Within HSE06, the point defect Nᵢ in c-boron nitride (charge +1, spin 1, about D2d symmetry, nucleus: B with 4 N at 1.54 to 1.57 Å, 3.6 Å from the atom with the most spin, mean of 8 alike) is found to have a CQ(¹¹B) of -0.21 MHz, an asymmetry of the EFG tensor of 0.04, a net spin within the atom's Voronoi cell of 0.008 electrons, a net s-electron spin within the atom's projector augmented-wave sphere of 0.001 electrons and a Np↑ − Np↓ in the atom's PAW sphere of 0.005 electrons.
A nearest-neighbor B_Si–B_Si pair in 4H-silicon carbide (4H polytype, charge -1, spin 1/2, on the hexagonal site of Si and the hexagonal site of Si, about C1 symmetry, nucleus: B with 4 C at 1.67 to 1.79 Å, part of the defect, 1.67 Å from the atom with the most spin) was studied in r2SCAN on HSE06 geometries, where its CQ(¹¹B) equals -0.58 MHz and its net spin within the atom's Voronoi cell equals -0.009 electrons.
B on Ga's site next to a vacancy of Ga in wurtzite GaN in P63mc (charge 0, spin 3/2, about C1 symmetry, nucleus: B with 4 N at 1.60 to 1.66 Å, part of the defect, 1.6 Å from the atom with the most spin) was studied in r2SCAN on HSE06 geometries, where its CQ(¹¹B) equals -0.25 MHz and its net spin within the atom's Voronoi cell equals -0.015 electrons.
B on Si's site next to N on Si's site in diamond cubic Si in Fd-3m (charge -1, spin 1/2, about C3v symmetry, nucleus: B with 3 Si at 2.01 Å, part of the defect and with the most spin) was studied in HSE06 (remark: sensitive to the k-mesh), where its CQ(¹¹B) equals 2.53 MHz, its asymmetry of the EFG tensor equals 0.00, its net spin within the atom's Voronoi cell equals 0.423 electrons, its net s-electron spin within the atom's projector augmented-wave sphere equals 0.015 electrons and its Np↑ − Np↓ in the atom's PAW sphere equals 0.168 electrons.
Within r2SCAN on HSE06 geometries, a nearest-neighbor Sn_Si–B_Si pair in alpha-quartz silicon dioxide (charge 0, spin 1/2, about C1 symmetry, nucleus: B with 4 O at 1.40 to 1.50 Å, part of the defect, 1.5 Å from the atom with the most spin) is found to have a CQ(¹¹B) of 1.20 MHz and a net spin within the atom's Voronoi cell of -0.016 electrons.
Within HSE06, a nearest-neighbor B_Si–B_Si pair in β-silicon nitride (charge -1, spin 1/2, about Cs symmetry, nucleus: B with 4 N at 1.56 to 1.73 Å, part of the defect, 1.73 Å from the atom with the most spin) is found to have a CQ(¹¹B) of 0.82 MHz, an asymmetry of the EFG tensor of 0.48, a net spin within the atom's Voronoi cell of -0.011 electrons, a net s-electron spin within the atom's projector augmented-wave sphere of -0.004 electrons and a Np↑ − Np↓ in the atom's PAW sphere of -0.013 electrons.